ordered Si0.5Ge0.5 (P-6m2)
functional: GFN1-xTB (tight binding)
volume: 23 Å³ per atom

MoPtSi (F-43m), on the lattice of MoNiSi
functional: r2SCAN
density of states within about 0.2 eV of the Fermi level: 0.888 states/eV per atom
mean Fermi velocity: 3.109 10⁵ m/s

CrN (chromium mononitride) (P6_3/mmc)
functional: PBEsol
density of states within about 0.2 eV of the Fermi level: 0.715 states/eV per atom

Sc2AlN3 (scandium aluminum nitride) (I4/mmm), +3% uniaxial strain along [110]
functional: PBE
calculated band gap: 0.3 eV

Rh3Si2 (P-3m1)
functional: LAK
volume: 14 Å³ per atom

ordered CdS0.25Se0.25Te0.5 (Pm), at 0.5 GPa
functional: PBE
mean electron effective mass: 0.06 electron masses

Z-phase NbCrN, +2.4% biaxial strain in the (001) plane
functional: PBE
lattice constant a: 3.095 Å
lattice constant c: 7.271 Å
density: 7.577 g/cm³
mean distance to the nearest neighbour: 2.066 Å
shortest distance from Nb to its first shell of neighbours: 2.201 Å
longest distance from Nb to its first shell of neighbours: 2.276 Å
measured: unstrained NbCrN (Z-phase, P4/nmm): a = 3.037, c = 7.391 Å

WMo3S4Se4 (Cm), +4.5% uniaxial strain along [001], other dimensions held
functional: GFN1-xTB (tight binding)
mean electron effective mass: 0.85 electron masses

NaLiHgTe2 (P-4m2)
functional: PET-MAD-S 1.6 (machine-learned potential)
volume: 31 Å³ per atom

CuSbOSe (R3m), at 2 GPa
functional: WC+SOC
remark: doubtful: the gap is so narrow that the bands may be crossed or inverted
calculated band gap: 0.1 eV

Al2NP (P3m1)
functional: rev-vdW-DF2
calculated band gap: 0.0 eV

GeBiSbTe4 (R-3m), at 4 GPa
functional: rVV10
remark: doubtful: the gap is so narrow that the bands may be inverted
hole mass (harmonic mean over directions): 0.027 m_e

cubic lanthanum aluminum oxide
functional: HSEsol
calculated band gap: 4.7 eV
measured: LaAlO3 (perovskite, R-3c): band gap 5.6 eV

intermetallic Ru2CuNi (Pmmm)
functional: PBEsol
density of states within about 0.2 eV of the Fermi level: 1.116 states/eV per atom
mean Fermi velocity: 3.399 10⁵ m/s

Ge (P43212)
functional: HSE06@PBE
calculated smallest direct gap: 0.668 eV

Li2LuCl5 (lithium lutetium chloride) (I4/m), -2.25% uniaxial strain along [110], other dimensions held
functional: WC
energy relative to the unstrained cell: 1.304 meV/atom
uniaxial stress, positive in tension: -0.858 GPa